First-principles data

| crystal | symmetry | theory | result |
|---|---|---|---|
| InZn2Mg8 | Immm | r2SCAN | interband ε2 (0.5 eV) 99; interband ε2 (0.75 eV) 57; interband ε2 (1 eV) 41; interband ε2 (1.25 eV) 56; interband ε2 (1.5 eV) 54; interband ε2 (2 eV) 25 |
| IrCu2S4 | Imma | r2SCAN | interband ε2 (0.5 eV) 55; interband ε2 (0.75 eV) 27; interband ε2 (1 eV) 20; interband ε2 (1.25 eV) 11; interband ε2 (1.5 eV) 9.3; interband ε2 (2 eV) 6.9 |
| Pb3Cd3Y2 | Pmmm | r2SCAN | interband ε2 (0.5 eV) 110; interband ε2 (0.75 eV) 64; interband ε2 (1 eV) 40; interband ε2 (1.25 eV) 33; interband ε2 (1.5 eV) 25; interband ε2 (2 eV) 18 |
| LaSc3Ag2 | P4/mmm | r2SCAN | interband ε2 (3 eV) 8.1; interband ε2 (5 eV) 5.5 |